First-principles data

MgIn2Se4 [R-3m], at 300 K
functional: r2SCAN+rVV10
lattice thermal conductivity: 6.5 W/(m K)
isotopically pure lattice thermal conductivity: 6.6 W/(m K)
lattice thermal conductivity in 100 nm grains: 4.0 W/(m K)
lattice thermal diffusivity: 4.4 mm²/s
isochoric heat capacity: 1.45 MJ/(m³ K)
heat capacity weighted anharmonic linewidth percent of frequency: 1.7

EuIBr [Pnma], for T = 300 K
functional: r2SCAN+rVV10
lattice thermal conductivity: 0.83 W/(m K)
isotopically pure lattice thermal conductivity: 0.83 W/(m K)
lattice thermal conductivity in 100 nm grains: 0.74 W/(m K)
lattice thermal diffusivity: 0.65 mm²/s
isochoric heat capacity: 1.28 MJ/(m³ K)
heat capacity weighted anharmonic linewidth percent of frequency: 3.2

Tb$_2$CuGe$_4$O$_{12}$ [P$\bar{1}$], for T = 600 K
functional: r²SCAN
lattice thermal conductivity (a): 2.0 W/(m K)
lattice thermal conductivity (b): 2.2 W/(m K)
lattice thermal conductivity (c): 2.0 W/(m K)

BiRuO$_4$ [C2/c], for T = 600 K
functional: r²SCAN
lattice thermal conductivity (a): 3.1 W/(m K)
lattice thermal conductivity (b): 2.2 W/(m K)
lattice thermal conductivity (c): 3.3 W/(m K)